Calculated properties

antiperovskite AlSc3C (Pm-3m, cubic) by DFT (r2SCAN) (remark: only rough, in a semimetal) -> intermediate principal plasma energy normalized to the largest 1
Fe-Ir compound Fe2Ir (Cmcm, orthorhombic), (021) slab by DFT (r2SCAN) -> γ_surf 2.53 J m⁻²